With DFT (r2SCAN), we obtain for the BaIn<sub>2</sub>Al<sub>2</sub> (110) surface [#139] a surface energy γ of 0.78 J/m^2.
Calculations on Sc<sub>2</sub>CBr<sub>2</sub> [#166] with HSE06+D3 yield a formation enthalpy of -1.52 eV atom⁻¹.
Calculations on Rb2Na2TiO4 [I-42m] with DFT (r2SCAN) yield a calculated direct band gap of 3.57 eV.
With r2SCAN+U, we obtain for CuCdF<sub>4</sub> [#140] a crystal density of 5.73 g/cm^3 and an energy relative to the most stable decomposition products of -9 meV atom⁻¹.